Within r²SCAN+rVV10 with HSE06 band edges, Rh(111)/fluorite-structured SrF2(111) is found to have a Schottky barrier to the conduction band of 3.84 eV. Within r²SCAN+rVV10 with HSE06 band edges, Cu(111)/Ga2O3(100) (β-gallia type) is found to have a Schottky barrier to the conduction band of 0.61 eV. As measured, Cu on Ga2O3 (β) has a Schottky barrier for electrons of 1.13 eV (n-type, doping 5-8E18 per cm3, e-beam evaporated contact, ideality factor 1.53, I-V). the single-layer InSe/Zn(0001) interface was studied in r²SCAN+rVV10 with HSE06 band edges (remark: this method failed a lab check: a barrier's change between two contacts, against spectra), where its Schottky barrier to the conduction band equals 0.198 eV and its Schottky barrier to the valence band equals 2.214 eV. Sc3Si5 on Si(110), with segregated Zr was studied in r²SCAN with HSE06 band edges (remark: this method failed its lab check), where its Schottky barrier to the conduction band equals 0.59 eV and its Schottky barrier to the valence band equals 0.53 eV.